With r²SCAN, we obtain for Sr2B2O5 in P-1 a net magnetic moment of 0.00 μB/atom.
With r²SCAN, we obtain for intermetallic Sc3Fe5Co in P-3m1 a net magnetic moment of 1.13 μB/atom.